DFT results

PBE force theorem gives caesium nickel chloride (No. 194) (transition: Néel) a paramagnetic Curie temperature θp (force theorem) of -64 K. Experiment gives it a Curie-Weiss temperature of -69 K (magnetic susceptibility). PBE force theorem gives WMn2Co4Ge (I41/amd) (transition: Curie) a paramagnetic Curie temperature θp (force theorem) of 1073 K, a magnon bandwidth from the magnetic force theorem of 536 meV and a magnon stiffness calculated with the force theorem of 438 meV Å². PBE force theorem predicts that intermetallic Re3Fe (No. 194) (transition: Curie) has a paramagnetic Curie temperature θp (force theorem) of 406 K, a magnon bandwidth from the magnetic force theorem of 235 meV and a magnon stiffness calculated with the force theorem of 276 meV Å². PBE force theorem predicts that the potassium iron mercury arsenide KFeHgAs (No. 129) (transition: Néel) has a paramagnetic Curie temperature θp (force theorem) of -992 K.